{"compound": "ScTi3B4N2", "space_group": "R-3m", "method": "PBE", "formation enthalpy [eV per atom]": -1.34}
{"compound": "Nb₅NiAuGa", "space_group": "Fmmm", "method": "r2SCAN", "formation enthalpy [eV per atom]": -0.22}
{"compound": "Co2Pd2Au", "space_group": "C2/m", "method": "PBE", "formation enthalpy [eV per atom]": 0.09}
{"compound": "ordered InAs₀.₂₅P₀.₇₅", "space_group": "Amm2", "method": "r2SCAN+rVV10", "formation enthalpy [eV per atom]": -0.35}
{"compound": "Sc₂Pd₂In", "space_group": "P4/mbm", "method": "r2SCAN", "formation enthalpy [eV per atom]": -0.87}
{"compound": "Co₂CrGa Heusler alloy", "method": "PBE", "formation enthalpy [eV per atom]": -0.10}
{"compound": "U4RhGa12", "space_group": "Im-3m", "method": "r2SCAN", "formation enthalpy [eV per atom]": -0.50}
{"compound": "Hg₃MnTe₄", "space_group": "P4̄3m", "method": "r2SCAN", "formation enthalpy [eV per atom]": -0.29}
{"compound": "MnVO4", "space_group": "C2/m", "method": "r2SCAN+U+rVV10", "formation enthalpy [eV per atom]": -2.18}
{"compound": "NaCrPO₄", "space_group": "C2/c", "method": "r2SCAN+U+rVV10", "formation enthalpy [eV per atom]": -2.38}
{"compound": "ordered Hf₀.₇Ti₀.₃O₂", "space_group": "P1̄", "method": "HSE06", "formation enthalpy [eV per atom]": -3.49}
{"compound": "LiMn(O₂)(PO₄)", "space_group": "P4₂/m", "method": "r2SCAN+U", "formation enthalpy [eV per atom]": -1.93}